Crystal & Space group & System & Method & Remark & Result \\
\hline
PKU-5 (Al4B6O15) & - & Mg on Al's site, site 3a at 0 0 0 & r²SCAN with HSE06 band edges & further charges may be stable & no-phonon line energy for electron trapping by the defect in charge state 0 5.87 eV; Franck-Condon shift dFC for capture of an electron by a center of charge 0 1.46 eV; mean phonon energy ħω for electron capture at q = 0 109 meV; Huang–Rhys factor S (lower bound, electron capture, q = 0) 13.4; classical barrier height Eb for radiationless electron capture at defect charge 0 3.34 eV; peak emission energy Eem for electron capture at charge 0 (if radiative) 4.41 eV \\
MgZnSe2 & P-4m2 & Zn on Se's site & DD-RSH-CAM & further charges may be stable & zero-phonon line for hole capture in charge state +1 2.20 eV; reorganization energy for hole capture by the q = +1 defect 0.78 eV; PL band maximum ħω_max for radiative capture of a VBM hole in charge state +1 1.42 eV; emission FWHM at room temperature for hole capture in charge state +1 0.49 eV \\
Ti₃GeO₈ & C222 & Sm_{Ti} defect, Wyck. 4k, x/a = 0.25, y/b = 0.25, z/c = 0.75 & r²SCAN with HSE06 band edges & - & no-phonon line energy for electron trapping by the defect in charge state 0 2.80 eV; Franck-Condon shift dFC for capture of an electron by a center of charge 0 1.39 eV; mean phonon energy ħω for electron capture at q = 0 54 meV; Huang–Rhys factor S (lower bound, electron capture, q = 0) 25.7; classical barrier height Eb for radiationless electron capture at defect charge 0 0.36 eV; peak emission energy Eem for electron capture at charge 0 (if radiative) 1.41 eV \\
NaNO & P2₁/c & Cl_{O} defect, Wyckoff 4e, x = 0.03, y = 0.15, z = 0.86 & r²SCAN with HSE06 band edges & - & zero-phonon line for hole capture in charge state -1 2.81 eV; reorganization energy for hole capture by the q = -1 defect 1.32 eV; mean phonon energy Eph for capture of a hole by the -1 charge state 63 meV; Huang–Rhys factor (lower bound) for hole capture in the -1 charge state 20.9; classical barrier ΔEb for non-radiative hole capture in the -1 charge state 0.42 eV; PL band maximum ħω_max for radiative capture of a VBM hole in charge state -1 1.49 eV \\
ilmenite-type ZnTiO₃ & - & Fe_{Zn} defect & r²SCAN with HSE06 band edges & further charges may be stable & zero-phonon line for hole capture in charge state 0 3.05 eV; reorganization energy for hole capture by the q = 0 defect 0.65 eV; mean phonon energy Eph for capture of a hole by the 0 charge state 77 meV; Huang–Rhys factor (lower bound) for hole capture in the 0 charge state 8.4; classical barrier ΔEb for non-radiative hole capture in the 0 charge state 2.24 eV; PL band maximum ħω_max for radiative capture of a VBM hole in charge state 0 2.40 eV \\
BaGa₂Si₂O₈ & C2/c & F_{O} defect, on the 8f position with (x, y, z) = (0.14, 0.05, 0.4) & r²SCAN with HSE06 band edges & - & zero-phonon line for hole capture in charge state -1 4.20 eV; reorganization energy for hole capture by the q = -1 defect 2.25 eV; PL band maximum ħω_max for radiative capture of a VBM hole in charge state -1 1.96 eV; emission FWHM at room temperature for hole capture in charge state -1 0.92 eV \\
ordered Cd₀.₂₅Zn₀.₇₅Se & P4̄3m & Se_{Cd} defect & r²SCAN with HSE06 band edges & further charges may be stable & no-phonon line energy for electron trapping by the defect in charge state +1 1.44 eV; Franck-Condon shift dFC for capture of an electron by a center of charge +1 0.55 eV; mean phonon energy ħω for electron capture at q = +1 21 meV; classical barrier height Eb for radiationless electron capture at defect charge +1 0.35 eV; peak emission energy Eem for electron capture at charge +1 (if radiative) 0.88 eV; emission FWHM at room temperature for electron capture in charge state +1 0.41 eV \\
Li₂W₂O₇ & P1̄ & F_{O} defect, 2i site at (0.08, 0.71, 0.87) & r²SCAN with HSE06 band edges & - & zero-phonon line for hole capture in charge state 0 3.74 eV; reorganization energy for hole capture by the q = 0 defect 0.88 eV; mean phonon energy Eph for capture of a hole by the 0 charge state 85 meV; Huang–Rhys factor (lower bound) for hole capture in the 0 charge state 10.3; classical barrier ΔEb for non-radiative hole capture in the 0 charge state 2.34 eV; PL band maximum ħω_max for radiative capture of a VBM hole in charge state 0 2.86 eV \\
Cu₂MgSiSeS₃ & Cm & N_{Se} defect & r²SCAN with HSE06 band edges & further charges may be stable & no-phonon line energy for electron trapping by the defect in charge state 0 2.07 eV; Franck-Condon shift dFC for capture of an electron by a center of charge 0 0.18 eV; mean phonon energy ħω for electron capture at q = 0 53 meV; classical barrier height Eb for radiationless electron capture at defect charge 0 4.95 eV; peak emission energy Eem for electron capture at charge 0 (if radiative) 1.89 eV; emission FWHM at room temperature for electron capture in charge state 0 0.26 eV \\
CaGa₂O₄ & Pna2₁ & Ca_{Ga} defect, Wyckoff position 4a (0.15, 0.24, 0.35) & r²SCAN with HSE06 band edges & - & no-phonon line energy for electron trapping by the defect in charge state 0 3.05 eV; Franck-Condon shift dFC for capture of an electron by a center of charge 0 1.40 eV; mean phonon energy ħω for electron capture at q = 0 55 meV; Huang–Rhys factor S (lower bound, electron capture, q = 0) 25.3; classical barrier height Eb for radiationless electron capture at defect charge 0 0.49 eV; peak emission energy Eem for electron capture at charge 0 (if radiative) 1.65 eV \\
BaSnSi₃O₉ & P6̄c2 & Cr_{Sn} defect & r²SCAN with HSE06 band edges & - & no-phonon line energy for electron trapping by the defect in charge state 0 3.18 eV; Franck-Condon shift dFC for capture of an electron by a center of charge 0 0.99 eV; mean phonon energy ħω for electron capture at q = 0 99 meV; Huang–Rhys factor S (lower bound, electron capture, q = 0) 9.9; classical barrier height Eb for radiationless electron capture at defect charge 0 1.22 eV; peak emission energy Eem for electron capture at charge 0 (if radiative) 2.19 eV \\
wurtzite MgTe & - & Ni_{Mg} defect & r²SCAN+rVV10 with HSE06 band edges & - & zero-phonon line for hole capture in charge state -1 2.01 eV; reorganization energy for hole capture by the q = -1 defect 0.20 eV; mean phonon energy Eph for capture of a hole by the -1 charge state 30 meV; Huang–Rhys factor (lower bound) for hole capture in the -1 charge state 6.7; classical barrier ΔEb for non-radiative hole capture in the -1 charge state 4.12 eV; PL band maximum ħω_max for radiative capture of a VBM hole in charge state -1 1.81 eV \\
Sr₂B₅O₉(OH)·H₂O & P1 & Be_{B} defect, Wyckoff position 1a (0.35, 0.16, 0.42) & r²SCAN with HSE06 band edges & further charges may be stable & no-phonon line energy for electron trapping by the defect in charge state 0 5.55 eV; Franck-Condon shift dFC for capture of an electron by a center of charge 0 1.41 eV; mean phonon energy ħω for electron capture at q = 0 97 meV; Huang–Rhys factor S (lower bound, electron capture, q = 0) 14.4; classical barrier height Eb for radiationless electron capture at defect charge 0 3.05 eV; peak emission energy Eem for electron capture at charge 0 (if radiative) 4.14 eV \\
GeAsS & Pnna & F_{S} defect & r²SCAN+rVV10 with HSE06 band edges & further charges may be stable & zero-phonon line for hole capture in charge state -1 1.34 eV; reorganization energy for hole capture by the q = -1 defect 0.66 eV; mean phonon energy Eph for capture of a hole by the -1 charge state 11 meV; Huang–Rhys factor (lower bound) for hole capture in the -1 charge state 58.3; classical barrier ΔEb for non-radiative hole capture in the -1 charge state 0.17 eV; PL band maximum ħω_max for radiative capture of a VBM hole in charge state -1 0.68 eV \\
ordered Mg₀.₂Hg₀.₈S & I4̄m2 & V_{Hg} defect, Wyckoff 4e, x = 0, y = 0, z = 0.2 & r²SCAN+rVV10 with HSE06 band edges & further charges may be stable & zero-phonon line for hole capture in charge state +3 0.54 eV; reorganization energy for hole capture by the q = +3 defect 0.99 eV \\
wurtzite InP & - & O_{P} defect & r²SCAN+rVV10 with HSE06 band edges & - & zero-phonon line for hole capture in charge state 0 1.04 eV; reorganization energy for hole capture by the q = 0 defect 0.15 eV; mean phonon energy Eph for capture of a hole by the 0 charge state 27 meV; Huang–Rhys factor (lower bound) for hole capture in the 0 charge state 5.5; classical barrier ΔEb for non-radiative hole capture in the 0 charge state 1.35 eV; PL band maximum ħω_max for radiative capture of a VBM hole in charge state 0 0.89 eV \\
bixbyite In₂O₃ & Ia3̄ & Ba_{In} defect, Wyckoff position 8a (0, 0, 0) & DD-RSH-CAM & further charges may be stable & no-phonon line energy for electron trapping by the defect in charge state 0 1.88 eV; Franck-Condon shift dFC for capture of an electron by a center of charge 0 1.45 eV; mean phonon energy ħω for electron capture at q = 0 42 meV; Huang–Rhys factor S (lower bound, electron capture, q = 0) 34.1; classical barrier height Eb for radiationless electron capture at defect charge 0 0.03 eV \\
scheelite-type YVO₄ & - & Y_{V} defect & r²SCAN with HSE06 band edges & further charges may be stable & no-phonon line energy for electron trapping by the defect in charge state -1 2.69 eV; Franck-Condon shift dFC for capture of an electron by a center of charge -1 0.97 eV; mean phonon energy ħω for electron capture at q = -1 58 meV; Huang–Rhys factor S (lower bound, electron capture, q = -1) 16.7; classical barrier height Eb for radiationless electron capture at defect charge -1 0.76 eV; peak emission energy Eem for electron capture at charge -1 (if radiative) 1.72 eV \\
SrAl₂Se₄ & Cccm & F_{Se} defect, Wyckoff 8l, x/a = 0.24, y/b = 0.92, z/c = 0 & r²SCAN+rVV10 with HSE06 band edges & - & zero-phonon line for hole capture in charge state 0 2.64 eV; reorganization energy for hole capture by the q = 0 defect 1.30 eV; mean phonon energy Eph for capture of a hole by the 0 charge state 22 meV; Huang–Rhys factor (lower bound) for hole capture in the 0 charge state 58.6; classical barrier ΔEb for non-radiative hole capture in the 0 charge state 0.34 eV; PL band maximum ħω_max for radiative capture of a VBM hole in charge state 0 1.34 eV \\
Si₂ON₂ & Cmc2₁ & F_{N} defect & r²SCAN with HSE06 band edges & - & no-phonon line energy for electron trapping by the defect in charge state +2 3.79 eV; Franck-Condon shift dFC for capture of an electron by a center of charge +2 2.56 eV; mean phonon energy ħω for electron capture at q = +2 37 meV; Huang–Rhys factor S (lower bound, electron capture, q = +2) 70.0; classical barrier height Eb for radiationless electron capture at defect charge +2 0.15 eV; peak emission energy Eem for electron capture at charge +2 (if radiative) 1.23 eV \\
Ca₄(CN₂)N₂ & Pnma & Na_{Ca} defect, Wyckoff 4c, x = 0.38, y = 0.25, z = 0.88 & r²SCAN with HSE06 band edges & - & no-phonon line energy for electron trapping by the defect in charge state 0 1.96 eV; Franck-Condon shift dFC for capture of an electron by a center of charge 0 0.49 eV; mean phonon energy ħω for electron capture at q = 0 54 meV; Huang–Rhys factor S (lower bound, electron capture, q = 0) 9.0; classical barrier height Eb for radiationless electron capture at defect charge 0 1.11 eV; peak emission energy Eem for electron capture at charge 0 (if radiative) 1.47 eV \\
chalcopyrite MgSnAs₂ & - & O_{As} defect & r²SCAN+rVV10 with HSE06 band edges & - & zero-phonon line for hole capture in charge state -1 0.78 eV; reorganization energy for hole capture by the q = -1 defect 0.33 eV; mean phonon energy Eph for capture of a hole by the -1 charge state 21 meV; Huang–Rhys factor (lower bound) for hole capture in the -1 charge state 16.2; classical barrier ΔEb for non-radiative hole capture in the -1 charge state 0.15 eV; PL band maximum ħω_max for radiative capture of a VBM hole in charge state -1 0.44 eV \\
Sr₂YTaO₆ & P2₁/c & La_{Sr} defect & r²SCAN with HSE06 band edges & further charges may be stable & zero-phonon line for hole capture in charge state 0 4.93 eV; reorganization energy for hole capture by the q = 0 defect 0.95 eV; mean phonon energy Eph for capture of a hole by the 0 charge state 70 meV; Huang–Rhys factor (lower bound) for hole capture in the 0 charge state 13.5; classical barrier ΔEb for non-radiative hole capture in the 0 charge state 4.20 eV; PL band maximum ħω_max for radiative capture of a VBM hole in charge state 0 3.99 eV \\
ZnSO4 & Pnma & interstitial Cu & r²SCAN with HSE06 band edges & further charges may be stable; By its imaginary polar vibration the perfect crystal would distort at 0 K, and these numbers are for the undistorted form & no-phonon line energy for electron trapping by the defect in charge state +2 3.83 eV; Franck-Condon shift dFC for capture of an electron by a center of charge +2 1.49 eV; mean phonon energy ħω for electron capture at q = +2 70 meV; classical barrier height Eb for radiationless electron capture at defect charge +2 0.92 eV; peak emission energy Eem for electron capture at charge +2 (if radiative) 2.34 eV; emission FWHM at room temperature for electron capture in charge state +2 0.81 eV \\
orthorhombic YF₃ & Pnma & Ca_{Y} defect & HSE06 & further charges may be stable & no-phonon line energy for electron trapping by the defect in charge state 0 9.21 eV; Franck-Condon shift dFC for capture of an electron by a center of charge 0 2.98 eV; mean phonon energy ħω for electron capture at q = 0 58 meV; Huang–Rhys factor S (lower bound, electron capture, q = 0) 51.8; classical barrier height Eb for radiationless electron capture at defect charge 0 3.25 eV; peak emission energy Eem for electron capture at charge 0 (if radiative) 6.23 eV \\
alpha-SrSiO₃ & - & Siᵢ defect & r²SCAN with HSE06 band edges & further charges may be stable & zero-phonon line for hole capture in charge state +1 4.44 eV; reorganization energy for hole capture by the q = +1 defect 2.11 eV; mean phonon energy Eph for capture of a hole by the +1 charge state 49 meV; classical barrier ΔEb for non-radiative hole capture in the +1 charge state 0.65 eV; PL band maximum ħω_max for radiative capture of a VBM hole in charge state +1 2.33 eV; emission FWHM at room temperature for hole capture in charge state +1 0.88 eV \\
Nb2O2(SO4)3 & Pna21 & Ti on Nb's site, site 4a at 0.12 0.62 0.05 & r²SCAN with HSE06 band edges & - & no-phonon line energy for electron trapping by the defect in charge state 0 3.19 eV; Franck-Condon shift dFC for capture of an electron by a center of charge 0 1.80 eV; mean phonon energy ħω for electron capture at q = 0 85 meV; Huang–Rhys factor S (lower bound, electron capture, q = 0) 21.1; classical barrier height Eb for radiationless electron capture at defect charge 0 0.27 eV; peak emission energy Eem for electron capture at charge 0 (if radiative) 1.39 eV \\
Zn₄BeS₅ & I4̄m2 & Hᵢ defect & r²SCAN with HSE06 band edges & - & no-phonon line energy for electron trapping by the defect in charge state 0 1.99 eV; Franck-Condon shift dFC for capture of an electron by a center of charge 0 0.92 eV; mean phonon energy ħω for electron capture at q = 0 25 meV; Huang–Rhys factor S (lower bound, electron capture, q = 0) 36.4; classical barrier height Eb for radiationless electron capture at defect charge 0 0.31 eV; peak emission energy Eem for electron capture at charge 0 (if radiative) 1.07 eV \\
TlLaGeSe₄ & Pbca & Mg_{La} defect & r²SCAN+rVV10 with HSE06 band edges & - & no-phonon line energy for electron trapping by the defect in charge state 0 1.66 eV; Franck-Condon shift dFC for capture of an electron by a center of charge 0 0.72 eV; mean phonon energy ħω for electron capture at q = 0 16 meV; Huang–Rhys factor S (lower bound, electron capture, q = 0) 44.1; classical barrier height Eb for radiationless electron capture at defect charge 0 0.31 eV; peak emission energy Eem for electron capture at charge 0 (if radiative) 0.95 eV \\
CaMg₃(CO₃)₄ & R32 & V_{O} defect, on the 18f position with (x, y, z) = (0.01, 0.21, 0.18) & r²SCAN with HSE06 band edges & further charges may be stable & no-phonon line energy for electron trapping by the defect in charge state +2 4.45 eV; Franck-Condon shift dFC for capture of an electron by a center of charge +2 3.07 eV; mean phonon energy ħω for electron capture at q = +2 63 meV; Huang–Rhys factor S (lower bound, electron capture, q = +2) 48.7; classical barrier height Eb for radiationless electron capture at defect charge +2 0.16 eV; peak emission energy Eem for electron capture at charge +2 (if radiative) 1.39 eV \\
Nb₂OF₈ & P2/c & Hᵢ defect & r²SCAN+rVV10 with HSE06 band edges & - & zero-phonon line for hole capture in charge state 0 4.20 eV; reorganization energy for hole capture by the q = 0 defect 1.14 eV; mean phonon energy Eph for capture of a hole by the 0 charge state 79 meV; classical barrier ΔEb for non-radiative hole capture in the 0 charge state 2.04 eV; PL band maximum ħω_max for radiative capture of a VBM hole in charge state 0 3.06 eV; emission FWHM at room temperature for hole capture in charge state 0 0.74 eV \\
ullmannite-type IrSbSe & P213 & Se vacancy & r²SCAN with HSE06 band edges & further charges may be stable & no-phonon line energy for electron trapping by the defect in charge state +1 1.32 eV; Franck-Condon shift dFC for capture of an electron by a center of charge +1 0.20 eV; mean phonon energy ħω for electron capture at q = +1 12 meV; Huang–Rhys factor S (lower bound, electron capture, q = +1) 17.0; classical barrier height Eb for radiationless electron capture at defect charge +1 1.52 eV; peak emission energy Eem for electron capture at charge +1 (if radiative) 1.12 eV \\